First-principles data

[ωB97M-V/SMD//B3LYP-D4] cleavage of the Si–O bond by aqueous HF2⁻ in the SiF3-OSiH3 cluster model of SiO2, 1 extra explicit H2O, 1 M etchant, associative mechanism (remark: this method missed its lab check; with so few waters the separated reactants lie too high, so the etchant seems too reactive): relative Gibbs energy of intermediate 1 (adduct, 25 °C, separated reactants = 0) = -23.9 kJ mol⁻¹, G(TS2) − ΣG(isolated reactants) for the Si–O bond-forming step at 25 °C = -4.0 kJ mol⁻¹, Gibbs free energy change from the separated reactants to the second intermediate, an adduct, at 25 °C = -15.1 kJ mol⁻¹, Gibbs free energy at 25 °C of the 3rd activated complex (Si-O bond scission plus 2 hydrogen transfers) minus that of the isolated reactants = 3.9 kJ mol⁻¹, G_rel of the product complex (25 °C, reference: infinitely separated reactants) = -38.1 kJ mol⁻¹
[PBE0-D3(BJ)/SMD//B3LYP-D4] hydrolysis of the Si-P bond of SiF3-PH2 (a cluster model of phosphorus-doped silicon) in aqueous solution, associative pathway in pure water, 3 extra explicit H2O (remark: this method missed its lab check): relative Gibbs energy of intermediate 1 (adduct, 25 °C, separated reactants = 0) = 13.0 kJ mol⁻¹, Gibbs free energy change from the separated reactants to the second intermediate, an adduct, at 25 °C = 10.0 kJ mol⁻¹, relative free energy of TS3 (2 H transfers, 25 °C, isolated reactants = 0) = 34.7 kJ mol⁻¹, Gibbs energy of the third reaction intermediate (adduct) minus the summed Gibbs energies of the individual reactants at 25 °C = 9.0 kJ mol⁻¹, ΔG for forming the fourth intermediate, an adduct, from the isolated reactants at 25 °C = -22.3 kJ mol⁻¹, ΔG_TS5 vs. separate reactants (Si-P breaking, H transfer, 25 °C) = -14.3 kJ mol⁻¹
[ωB97M-V/SMD//B3LYP-D4] Si-Si cleavage by OH⁻(aq) in SiGe modeled as the SiF3-Si(SiH3)2GeH3 cluster, associative pathway, 3 additional explicit waters, etchant concentration 1 mol/L (remark: this method missed its lab check): relative Gibbs energy of intermediate 1 (adduct, 25 °C, separated reactants = 0) = -72.1 kJ mol⁻¹, G(TS2) − ΣG(isolated reactants) for the Si–O bond-forming step at 25 °C = -38.1 kJ mol⁻¹, Gibbs free energy change from the separated reactants to the second intermediate, an adduct, at 25 °C = -42.9 kJ mol⁻¹, free energy of the third TS referenced to infinitely separated reactants (Si–Si breaks) at 25 °C = -25.9 kJ mol⁻¹, free energy of the third intermediate, with the bond cleaved and a new group attached to the centre, with respect to the isolated reactants at 25 °C = -50.8 kJ mol⁻¹, ΔG(TS4) vs. separated reactants (H transfer, 25 °C) = -41.4 kJ mol⁻¹
[r²SCAN-D4/SMD//B3LYP-D4] aqueous Ga-O scission with H2O2 as the etching species (no O-O cleavage, Ga(OH)2(H2O)-OGa(OH)2(H2O) cluster for Ga2O3), 3 extra explicit H2O, [etchant] = 1 M, incoming ligand coordinates to the metal first (remark: this method missed its lab check; includes the metal's uptake of water; the metal may hold too few waters; forms with a further bridge, which can be much lower, were left out): Gibbs free energy of the first intermediate (bond intact, new non-water ligand on the metal) relative to the separated reactants at 25 °C = -10.4 kJ mol⁻¹
[LC-ωPBE-D3(BJ)/SMD//B3LYP-D4] the aqueous cleavage of the Si-N bond of SiF3-NHSiH3 (a cluster model of silicon nitride) by H3PO4, 3 further explicit waters, etchant at 1 mol/L, associative path (remark: this method missed its lab check): relative Gibbs energy of intermediate 1 (adduct, 25 °C, separated reactants = 0) = 7.7 kJ mol⁻¹
[PBE0-D3(BJ)/SMD//B3LYP-D4] the aqueous cleavage of the Si-N bond of Si(OH)3-NHSi(OH)3 (a cluster model of silicon nitride) by H3PO4, 3 further explicit waters, etchant at 1 mol/L, associative path (remark: this method missed its lab check): relative Gibbs energy of intermediate 1 (adduct, 25 °C, separated reactants = 0) = 9.5 kJ mol⁻¹, Gibbs free energy change from the separated reactants to the second intermediate, an adduct, at 25 °C = 11.8 kJ mol⁻¹, Gibbs free energy of TS3 (Si-N bond cleavage and H transfer) relative to the separated reactants at 25 °C = 21.8 kJ mol⁻¹
[LC-ωPBE-D3(BJ)/SMD//B3LYP-D4] Ge–O bond breaking by HF(aq) in the oxide of SiGe modeled as a Ge(OH)3-OSiH3 cluster, 1 extra explicit H2O, 1 M etchant, associative mechanism (remark: this method missed its lab check; a structure keeps a stray imaginary mode): relative Gibbs energy of intermediate 1 (adduct, 25 °C, separated reactants = 0) = 11.7 kJ mol⁻¹